crystal  symmetry  case  method  remark  result
amorphous In-Ga-Zn oxide (In:Ga:Zn = 1:1:2)  -  Ga atom (bonded to 4 O; 3.79 Å from the defect) at an O vacancy (charge +2; the missing O was bonded to 1 In, 1 Ga and 2 Zn; nearest metals Zn at 2.4 Å, In at 2.5 Å, Zn at 2.7 Å, Zn at 2.9 Å and Ga at 3.0 Å)  DFT-r2SCAN  not checked against measurements; a learned potential made the glass; includes a lasting rearrangement of the glass; without the cell's charged background, about 0.2 eV higher per unit of positive charge; with the core hole its sign may differ  initial-state ΔBE(Ga 1s) vs. the Ga mean in the defect-free film -0.17 eV; ΔE_B(Ga 1s, initial state) with respect to the same site in the defect-free cell -0.09 eV
monoclinic indium gallium zinc oxide InGaZnO4  P2/m  Co replacing Ga, ordered cations, ground-state configuration in each charge state  DFT-HSE06  the supercell may bias an open shell's anisotropy; not checked against measurements  ΔE^f (q = 0, hydrostatic, ΔV/V_0 = -1.5%) 3 meV; ΔE^f (q = 0, hydrostatic, ΔV/V_0 = +1.5%) -3 meV; strain-induced shift in formation energy under -2% in-plane biaxial strain on (001), charge state q = 0 11 meV; strain-induced shift in formation energy under +2% in-plane biaxial strain on (001), charge state q = 0 0 meV; change in defect formation energy at -1% strain under uniaxial stress along [100], charge state 0 -9 meV; change in defect formation energy at +1% strain under uniaxial stress along [100], charge state 0 8 meV
an isolated pair of neutral Fe and Rb atoms  -  lowest electronic state found, the interaction energy over the bare nuclei's repulsion  scalar-relativistic r2SCAN  not checked against measurements  V(r)/[Z₁Z₂e²/(4πε₀r)] at a separation of 0.25 Å 0.179; V(r)/[Z₁Z₂e²/(4πε₀r)] at a separation of 0.3 Å 0.142; V(r)/[Z₁Z₂e²/(4πε₀r)] at a separation of 0.35 Å 0.110; V(r)/[Z₁Z₂e²/(4πε₀r)] at a separation of 0.4 Å 0.0865; V(r)/[Z₁Z₂e²/(4πε₀r)] at a separation of 0.45 Å 0.0695; V(r)/[Z₁Z₂e²/(4πε₀r)] at a separation of 0.5 Å 0.0568
a free-standing (001) film of 6 cation layers cut from polar orthorhombic (Pca21) HfO2  -  polar axis c, 1×2 cell, with 2 × (OH⁻ added on the positive face and H⁺ added on the negative face), doped with 1 N for O and 1 F for O per 52 Å² cell, dopants in the outermost cation layer at the polarization's negative face  one-shot HSE06 on r2SCAN+rVV10 orbitals and geometries  not checked against measurements; sensitive to the arrangement of H; the k-mesh can miss a band edge  ionization energy (IE) of the surface toward which the polarization points 7.64 eV; ionisation potential at the negatively polarised face 7.47 eV; E_vac − E_CBM at the positive polar face 2.39 eV; electron affinity E_vac − E_C on the side with negative bound polarization charge 2.23 eV; calculated E_gap (counting any surface states) 5.2 eV
the gas-phase dissociative ionization e⁻ + AlH2(SiH3) → AlH(SiH3) + H⁺ + 2 e⁻  -  -  ωB97M-V//ωB97X-D3(BJ)  not checked against measurements  0 K thermochemical threshold energy 16.99 eV
W native oxide, modeled as a-WO3 with 4.1 OH/nm²  -  reaction [C4H9S]* + MoCl5 → Cl* + [C4H9S]MoCl4 at a full inhibitor layer of butanethiol (bound by BuSH + OH* → C4H9S* + H2O; 4.1 per nm²), supercell area of 1.46 nm²  rev-vdW-DF2//r2SCAN+rVV10  not checked against measurements; a lower path may exist; an unconfirmed saddle; one patch of a glass that a learned potential made  ΔE‡ relative to the separated reactants 0.45 eV; reaction barrier from the adsorbed state 1.00 eV
(101)-oriented α-cristobalite SiO2 with a single-silanol surface concentration of 4.9 × 10¹⁴ cm⁻²  -  N atom (in C7H12NZr; bonded to 2 C and Zr) of the adsorbed product of the step O-Zr(C5H5)(NMe2)2* → O-ZrH(C5H5)(NMe2)* + MeN=CH2 (earlier: ZrCp(NMe2)3 binds at O-H and loses NMe2 as HNMe2), adsorbed at a surface density of 0.61 × 10¹⁴ per cm²  PBEsol ΔSCF on r2SCAN+rVV10 geometries  not checked against measurements; the product may have lower forms  ΔBE(N 1s) relative to N bound to 2 C and Zr in CpZr(NMe2)3 vapor 0.69 eV
hydroxylated monoclinic ZrO2(-111) facet bearing 4.5 bridging OH groups per square nanometer  -  full inhibitor layer of acetic acid (bound by AcOH + OH* → C2H3O2* + H2O), 4.5 molecules per nm² in a 1.33 nm² surface cell  r2SCAN+rVV10  -  widest pinhole diameter upon removal of the most weakly adsorbed molecule 4.3 Å; fractional surface coverage by the molecules' van der Waals spheres 0.72; largest opening diameter 3.2 Å; mean vertical distance from the surface to the molecules' topmost atoms 3.0 Å
gaseous AlF2⁺  -  singlet, cation of: aluminium difluoride  ωB97X-D3(BJ)  -  Hirshfeld charge of the aluminum atom 1.38 e; Hirshfeld charge per F atom -0.19 e
Mn(CO)5H crystal  -  molecular solid, C2/c, 4 f.u. per primitive cell  PBE0-D4//rev-vdW-DF2  the same calculation in rev-vdW-DF2 missed its lab check on differences between like compounds; melting and decomposition are ignored; this method overstates metal-organics' vapor pressures, on average over tenfold  log10(p_vap/Pa) at -100 °C -2.5; log10(p_vap/Pa) at -50 °C 1.4; log10(p_vap/Pa) at 0 °C 3.9; log10(p_vap/Pa) at 25 °C 4.8; subl. temp. (VP = 1 mmHg) 235 K
wurtzite AlN with In on 8.33% of the cation sites  -  (0001) film at +1% biaxial strain, one quasi-random Al44In4N48 cell, uniform polarization reversal through the layered hexagonal structure  HSE06 on r2SCAN+rVV10 geometries  -  calculated E_gap (at the transition state) 4.2 eV
Si  -  Mg at an interstitial site, q = +2, n_def = 1 × 10²⁰ cm⁻³, no scattering by free carriers  r2SCAN + T-matrix and Boltzmann transport  this method missed its lab check on dopants that give free carriers  mode-averaged phonon-defect scattering rate at 1 THz with only the interatomic force constants (IFCs) perturbed 0.012 ns⁻¹; mode-averaged phonon-defect scattering rate at 1.5 THz with only the interatomic force constants (IFCs) perturbed 0.069 ns⁻¹; mode-averaged phonon-defect scattering rate at 2 THz with only the interatomic force constants (IFCs) perturbed 0.25 ns⁻¹; mode-averaged phonon-defect scattering rate at 3 THz with only the interatomic force constants (IFCs) perturbed 2.5 ns⁻¹; mode-averaged phonon-defect scattering rate at 4 THz with only the interatomic force constants (IFCs) perturbed 31 ns⁻¹; mode-averaged phonon-defect scattering rate at 6 THz with only the interatomic force constants (IFCs) perturbed 94 ns⁻¹
orthorhombic intermetallic Lu3Os  Pnma  crystal structure from r2SCAN, cell edges c, a, b in order of increasing length  LAK + Boltzmann transport with a constant mean free path  the same calculation in r2SCAN missed its lab check  295 K Hall concentration (unsigned, from the mean Hall coefficient) 0.772 ×10²² cm⁻³; μ_H(295 K) per nm of mean free path 2.35 cm² V⁻¹ s⁻¹
SiClI on (131)-oriented C54 TiSi2 with a mixed Si/Ti terminating layer (crystal axes chosen so that a < b < c)  -  -  rev-vdW-DF2  -  shortest Cl–Ti bond length between adsorbate and surface 2.47 Å; nearest-neighbour distance from adsorbate Si to surface Si 2.33 Å; shortest Si–Ti bond length between adsorbate and surface 2.75 Å; shortest I–Ti bond length between adsorbate and surface 2.83 Å; d(Cl–Si) in the adsorbate 2.33 Å; d(Si–I) in the adsorbate 2.78 Å
cubic intermetallic NiAl  Pm-3m  Ge replacing Ni  DFT-PBEsol  not checked against measurements  defect formation energy relative to the lowest-energy Ge site at the Ni-rich limit where a native defect becomes spontaneous 2.44 eV; defect formation energy relative to the lowest-energy Ge site at the Al-rich limit where a native defect becomes spontaneous 0.44 eV; formation energy above that of the most favorable Ge site, for chemical potentials at the middle of their allowed range 1.44 eV
gallium zinc oxide (amorphous, 5 Ga per 1 Zn)  -  O atom (neighbours Ga at 1.80 Å (which has 3 O), Ga at 2.04 Å (5 O), Ga at 2.09 Å (5 O); 2.95 Å from the defect) at an O vacancy (charge +1; the missing O was bonded to 3 Ga and 1 Zn; nearest metals Ga at 1.6 Å, Ga at 1.9 Å, Zn at 2.6 Å, Ga at 2.8 Å and Ga at 3.6 Å)  HSE06 on r2SCAN geometries  a learned potential made the glass; this form is never the stable one in HSE06  s contribution to the local spin moment in the PAW sphere 0.005 electrons; p-projected spin density integrated over the atomic PAW sphere 0.108 electrons
amorphous InGaZnO_x (In/Ga/Zn molar ratio 2/1/1)  -  O atom (bonded to 2 In, 1 Ga and 1 Zn at 1.83 to 2.31 Å), quenched structure 3, no defects  HSE06 on r2SCAN geometries  such values missed their lab check; a learned potential made the glass  ¹⁷O quadrupole coupling C_Q (eQV_zz/h) 3.19 MHz
additional N atom in a-Ru50Ta50  -  in one cell, at the highest saddle of the easiest endless path, with nearby atoms Ru 2.02, Ta 2.03, Ru 2.06, Ta 2.12, Ta 2.21, Ta 2.57 Å away  DFT-r2SCAN  a learned potential made the glass  N Bader charge -1.48 e; rough estimate of the partial volume of nitrogen 6.6 Å3; largest displacement of any host atom (here Ru) 0.54 Å
gas-phase DI process e⁻ + GaH2(AsH3) → 2e⁻ + GaH2⁺ + AsH3  -  -  ωB97M-V//ωB97X-D3(BJ)  not checked against measurements  0 K thermochemical threshold energy 7.24 eV
amorphous Si2N2O (1.7 NH2/nm², 3.4 OH/nm², 3.4 NH/nm²)  -  reaction MoF6 → MoF5* + F* (opening one of the surface's Si-N bonds), 1.18 nm² slab cell, gas phase at 10 Pa  transition-state theory on HSE06-D3(BJ)//r2SCAN+rVV10  r2SCAN+rVV10 missed its lab check on sticking probabilities; a higher saddle may lie on the way; includes a surface proton's move; its edge-sharing tetrahedra may be unusually reactive; one patch of a glass that a learned potential made; the slab has a lower form; with estimated vibrations  common logarithm of the forward reaction rate coefficient (per second, from the adsorbed state) at 250 °C -2.8
Ta in place of one Zr atom 4.6 Å below the Si-terminated ZrSi2(021) surface  -  axes c < a < b  rev-vdW-DF2  -  vertical position of Ta above the clean surface's outermost atoms -4.65 Å; off-center displacement of Ta 0.03 Å; nearest Ta–Si separation 2.67 Å; Ta Bader charge 0.90 e; max. host atom displacement 0.07 Å
MFM capacitor at V = 0 (film: Pca21 HfO2 (001), both electrodes: VN (111) with N termination)  -  film thickness 8 cation planes, misfit strain taken up by rock-salt VN, sharp interfaces, no domain walls, P measured from cubic fluorite  PBEsol on r2SCAN+rVV10 geometries  the same calculation in HSE06 missed its lab check; an electrode reconstructed  electron Schottky barrier height with polarization pointing away from the interface 2.25 eV; electron barrier height for polarization directed toward the interface 3.70 eV; p-type SBH (polarization away from the interface) 2.24 eV; hole Schottky barrier height with polarization pointing toward the interface 0.79 eV
Xe–Xe pair (neutral atoms, isolated)  -  lowest state found, referenced to the free atoms  scalar-relativistic CCSD(T)  the same calculation in r2SCAN missed its lab check on noble gases' repulsion below 80 eV  potential energy of interaction with the atoms 2.4 Å apart 6.074 eV; potential energy of interaction with the atoms 2.6 Å apart 3.461 eV; potential energy of interaction with the atoms 2.8 Å apart 1.931 eV; potential energy of interaction with the atoms 3 Å apart 1.049 eV; potential energy of interaction with the atoms 3.25 Å apart 0.465 eV; potential energy of interaction with the atoms 3.5 Å apart 0.189 eV
monoclinic indium aluminum nitride InAl7N8  Cm  Mo at an interstitial site, ordered alloy  DFT-r2SCAN  -  Bader charge of the Mo atom in charge state +3 1.33 e; Bader charge of the Mo atom in charge state +2 0.84 e; Bader charge of the Mo atom in charge state +1 0.31 e; Bader charge of the Mo atom in charge state 0 -0.12 e
bond cleavage in Al(CH3)2Cl* yielding Al(CH3)Cl* and CH3* on the Al-terminated θ-CuAl2(001) facet with a pre-existing Cu adlayer of 21.9 atoms per nm²  -  A = 1.46 nm²  optB88-vdW//rev-vdW-DF2  the same calculation in rev-vdW-DF2 missed its lab check on clean surfaces' barriers; the layer has a lower arrangement that the search missed; the barrier may be too high, as the path starts above the reactants' lowest state; the surface itself rearranges; counts from the reactant's rearranged layer; the top may be too high, as its layer is in a higher form than the reactant's; the layer is metastable  apparent activation energy relative to the gas-phase reactant -0.79 eV; difference in gas-referenced transition-state energy between the covered and clean surfaces (covered − clean) 0.20 eV
bixbyite In2O3  Ia-3  N on O's site next to Zr on In's site, charge 0, on the In site with 6 O at 2.13 to 2.23 Å, atom: Zr with 1 N at 2.07 Å and 5 O at 2.09 to 2.24 Å, part of the defect  r2SCAN ΔSCF  such values missed their lab check, which had only other elements  Zr 3d core-level binding energy shift relative to substitutional Zr on the In site in charge state +1 -0.92 eV; initial-state term of ΔE_B(Zr 3d) (reference: Zr on the In site, defect charge +1) -0.76 eV; final-state contribution to the Zr 3d core-level shift relative to Zr on the In site in charge state +1 -0.16 eV
N(CH3)2/γ-TiAl(110) (Al-terminated)  -  A = 1.37 nm²  rev-vdW-DF2  -  work function of the adsorbate-covered surface at 2.9 per nm² 3.27 eV; mean net charge per adsorbate from Bader analysis, coverage 2.9 per nm² -0.95 e; work function of the adsorbate-covered surface at 3.7 per nm² 3.38 eV; mean net charge per adsorbate from Bader analysis, coverage 3.7 per nm² -0.92 e; work function of the adsorbate-covered surface at 4.4 per nm² 3.45 eV; mean net charge per adsorbate from Bader analysis, coverage 4.4 per nm² -0.89 e
LiPd2Tl  I4/mmm  r2SCAN structure  DFT-PBEsol  -  Fermi velocity averaged over the Fermi surface 10.1 ×10⁵ m/s
beta-Si3N4  P63/m  Si on N's site next to a vacancy of N, charge -1, spin 1/2, on the N site with 3 Si at a mean 1.74 Å and the N site with 3 Si at a mean 1.74 Å, about C1 symmetry, nucleus: Si with 3 N at 1.74 to 1.78 Å and 1 Si at 2.21 Å, 4.73 Å from the atom with the most spin  DD-PBE0 on HSE06 geometries  this charge is never the stable one; the isotropic part lacks core polarization  isotropic hyperfine constant a(²⁹Si) -190 MHz; anisotropic ²⁹Si hyperfine constant b (A∥ = a + 2b) -13.8 MHz
AlMe2(OiPr) adsorbed on bare InP(110)  -  not dissociated, surface concentration 0.68E14 cm-2  rev-vdW-DF2//r2SCAN+rVV10  the same calculation in r2SCAN+rVV10 missed its lab check; counts from the monomer, though the vapour can be largely dimers  adsorption energy (negative if bound) -1.63 eV
H:Si0.5Ge0.5(100)-(2×1) with both atoms of every dimer singly H-terminated  -  N atom (in C6H18HfN3; bonded to 2 C and Hf; one of 3 alike) of the adsorbed product of the step Si-H* + Hf(NMe2)4 → Si-Hf(NMe2)3* + HNMe2, adsorbed at a surface density of 0.82 × 10¹⁴ per cm²  PBEsol ΔSCF on r2SCAN+rVV10 geometries  its lab check passed, but had no case like this; one random arrangement of the alloy; the product may have lower forms  N 1s binding energy (referenced to the vacuum level of the adsorbate-free surface, calibrated to one measured line) 402.99 eV
a shorted capacitor of monoclinic (P21/c) ZrO2 (001) between Ru(0001) electrodes  -  8 cation planes thick, clamped to the polar phase's lattice, twofold axis a along the polar phase's long axis, hcp Ru strained to fit the film, abrupt single-domain model  PBEsol on r2SCAN+rVV10 geometries  not checked against measurements; the electrode is strained by up to 5.5%  OOP electric field magnitude in the film 0.0 MV/cm